We ran transition-state theory on ωB97M-V//r²SCAN+rVV10 on the reaction [C4H9O3P]H* + RuCp2 → [C4H9O3P]Ru(C5H5)* + CpH (RuCp2 = bis(cyclopentadienyl)ruthenium) at a full inhibitor layer of butylphosphonic acid (bound by BuPO3H2 + OH* → PC4H10O3* + H2O; 0.7 per nm²) on methylated a-SiO₂ representing SiOCH, with surface densities of 2.8 nm⁻² for Si-CH₃ and 1.4 nm⁻² for OH (1.45 nm² cell, gas at 10 Pa) (remark: not checked against measurements; one patch of a glass that a learned potential made; the slab may have a lower form; with estimated vibrations) and found that its log10 of the site-normalized net reaction rate in s⁻¹ at 150 °C, with competing channels neglected is -21.9, its log10 of the site-normalized net reaction rate in s⁻¹ at 250 °C, with competing channels neglected is -17.8 and its log10 of the site-normalized net reaction rate in s⁻¹ at 350 °C, with competing channels neglected is -15.0.

When a Zn atom (bonded to 4 O; 3.72 Å from the defect) at interstitial H (charge -1; as a hydroxyl; nearest metals Zn at 2.4 Å, Ga at 2.6 Å, In at 2.6 Å, In at 2.7 Å and Ga at 2.9 Å) in a-InGaZnO₄ (low density, 5.24 g/cc) is calculated with r2SCAN (remark: not checked against measurements; a learned potential made the glass; metals trap two of the electrons, and in HSE06 such forms are almost never as stable as charge +1; without the cell's charged background, about 0.2 eV higher per unit of positive charge; with the core hole its sign may differ), the initial-state chemical shift of the Zn 1s binding energy from its mean in the defect-free film is -0.27 eV and the defect-induced initial-state shift in the Zn 1s binding energy of the same atom is -0.11 eV.

When atomic Br adsorbed on fluorinated monoclinic HfO2(-111), with 18.3 F per nm² (coverage 0.76 per nm²) is calculated with r²SCAN+rVV10 (remark: not checked against measurements; the surface is metastable, as it has a lower form; a bond of the surface opens), the ΔE_ads (negative means binding) is -0.43 eV and the E_ads (vs. ½ Br₂) is 0.74 eV.

We ran HSE06//r²SCAN+rVV10 on the reaction F(g) → F(surface) on F-adsorbed monolayer MoS₂ at a coverage of 5.7 F nm⁻² (1.40 nm² cell) (remark: not checked against measurements; a rebuilt layer, which a real surface needn't reach) and found that its average reaction energy from zero to this coverage is -2.38 eV.

We ran rev-vdW-DF2 on *CHCHCHCHC → *CCHCHCHC + *H over Ru(0001) (remark: this method missed its lab check) and found that its transition-state energy relative to the adsorbed reactant is 0.15 eV.

When the reaction GaCl3(g) → GaCl2* + Cl* (dissociative adsorption) at neighbouring atoms of two dimers in one row (bare Si and bare Si) on otherwise hydrogen-terminated Si(001) 2x1 surface (2.36 nm² cell) is calculated with r²SCAN+rVV10 (remark: not checked against measurements), the energy of the product relative to the separated reactants is -2.97 eV.

We ran RPBE//r²SCAN+rVV10 on a neutral Mg atom on Ga's site in clean GaN(10-10) (1.32 nm² cell) (remark: r2SCAN+rVV10 missed its lab check; a carrier lies partly on the slab's underside; may include the trapping of the dopant's carrier) and found that its E_seg(6→surface), negative = favourable is -0.84 eV, its segregation energy from the 6th to the 2nd atomic layer, negative if favorable is 0.16 eV, its segregation energy from the 6th to the 3rd atomic layer, negative if favorable is -0.30 eV and its E(layer 4) − E(layer 6) is -0.02 eV.

We ran HSE06 + transition-state theory with r²SCAN prefactors on oxygen vacancy in amorphous In–Ga–Zn–O (In:Ga:Zn = 2:3:1) (174-atom sample no. 7) (remark: a learned potential made the glass; not checked against measurements; a lower path may be missing) and found that its log₁₀(D / cm² s⁻¹) at 100 °C for E_F = E_CBM, including trapping at q = 0 is -24.5, its log₁₀(D / cm² s⁻¹) at 200 °C for E_F = E_CBM, including trapping at q = 0 is -19.4, its log₁₀(D / cm² s⁻¹) at 300 °C for E_F = E_CBM, including trapping at q = 0 is -16.0 and its log₁₀(D / cm² s⁻¹) at 400 °C for E_F = E_CBM, including trapping at q = 0 is -13.7.

We ran ωB97M-V//ωB97X-D3(BJ) on the gas-phase silylation HfF4 + SiH2Cl2 → Hf(SiHCl2)F3 + HF (remark: not checked against measurements; the saddle lies below the separated products) and found that its activation enthalpy ΔH‡ at 298 K for the singlet pathway from isolated reactants is 197.9 kJ/mol.